marcasite-type RuTe2 (Pnnm), ε = +3.6% along [100], all other strain components zero; PET-MAD-S 1.6 (machine-learned potential); minimum optical phonon frequency ω_min at the Γ point (imaginary modes negative) 102.0 1/cm
SrPbHf2O6 (Pmm2); MACE-MPA-0 (machine-learned potential); minimum optical phonon frequency ω_min at the Γ point (imaginary modes negative) 38.17 1/cm
HgZnSe2 (R3m), -1% isotropic strain within the (0001) plane; Stillinger-Weber (force field); minimum optical phonon frequency ω_min at the Γ point (imaginary modes negative) 57.30 1/cm
In2GaSb2As (Imm2); DFT (PBEsol); minimum optical phonon frequency ω_min at the Γ point (imaginary modes negative) 40.06 1/cm